First-principles data

We ran r2SCAN on the 193Ir Mössbauer spectrum of SrLa<sub>3</sub>Ir (No. 74) and found that its chemical isomer shift of Ir relative to iridium metal is 3.62 mm/s.
We ran r2SCAN on V<sub>3</sub>Zn<sub>4</sub> (No. 11) and found that its formation energy is -0.04 eV per atom.